Computed values

Within HSE06, a neutral S vacancy (3-fold site) in CaSn2S4 [Ama2] (28-atom cell) is found to have a mean outward shift of the defect site's first shell of neighbours of -0.588 Å and a largest shift of a host atom of 0.661 Å.